Computed values

Q: What does r²SCAN give for Ag2K2S4U (C2/m, no. 12)?
A: The electron density of states mass is 3.8 m_e, the effective density of conduction states at 300 K is 1.8e+20 per cm³, the distance to the next conduction band of its spin is 0.13 eV, the distance to the conduction bottom of the other spin is 0.76 eV, the hole mass is 2.4 m_e and the hole density of states mass is 2.7 m_e.

Q: What does r²SCAN give for Zr3PdPt2In3 (P-62m)?
A: The mean interband ε2 from 800 to 2500 nm is 24.